Computed values

At the harmonic transition-state theory on RPBE//rev-vdW-DF2 level, the reaction Al(acac)(CH3)2* → Al(CH3)2* + acac* on Cu(111) (acac: acetylacetonate) (remark: DFT didn't follow the whole path; the reactant is unbound in this method, so this means little) shows a log10 of the forward rate constant in s⁻¹ (200 °C) of -8.7, a log10 of the forward rate constant in s⁻¹ (300 °C) of -4.9 and a log10 of the forward rate constant in s⁻¹ (400 °C) of -2.3. According to HSE06, Ni on Hf's site in 1T-HfS2 in P-3m1 has a distance from the Ni atom to its nearest neighbour, S (charge 0) of 2.32 Å, a displacement of the Ni atom from the lattice site (charge 0) of 0.00 Å, a distance from the Ni atom to its nearest neighbour, S (charge -1) of 2.34 Å, a displacement of the Ni atom from the lattice site (charge -1) of 0.00 Å, a distance from the Ni atom to its nearest neighbour, S (charge -2) of 2.50 Å and a displacement of the Ni atom from the lattice site (charge -2) of 0.00 Å. At the TASK on r2SCAN geometries level, InGaZnO4 (R3m) with Re on 11.1% of the In sites (1.4×10²¹ cm⁻³) (crystal with Ga and Zn in separate layers, periodic array of neutral dopants, at the undoped r2SCAN lattice, no spin-orbit coupling) (remark: the same calculation in HSE06 missed its lab check) shows an optical effective mass along c (undoped host with as many electrons in rigid bands) of 0.557 m_e and an optical effective mass perpendicular to c (undoped host with as many electrons in rigid bands) of 0.444 m_e. At the PBEsol level, the band of the N-H stretch of NH bonded to two Hf and Mo (one mode per cell) at the reacting site after the step N-H* + MoO2Cl2 → N-MoO2Cl* + HCl on aminated monoclinic HfO2(001), with 3.8 bridging NH2 and 3.8 bridging OH per nm² (1.1 nm² cell) (remark: not checked against measurements; the product may have lower forms; rough, from few k-points) shows an infrared intensity (per cell, summed over both in-plane directions) of 33 km/mol.